First-principles data

MACE-MPA-0 (machine-learned potential) predicts that tetragonal In4 Sb2 Se1 Sn1 in #121 has a shear modulus (Hill average) of 15.36 GPa, a Young's modulus (Hill average) of 40.85 GPa, an elastic constant C11 of 52.99 GPa, an elastic constant C12 of 34.07 GPa, an elastic constant C13 of 33.02 GPa and an elastic constant C33 of 52.97 GPa.
DFT (PBEsol) predicts that orthorhombic Ga1 Mg1 Pd4 Zn2 in #65 (under an applied pressure of 16 GPa) has a density of states within about 0.4 eV of the Fermi level of 0.271 states/eV per atom.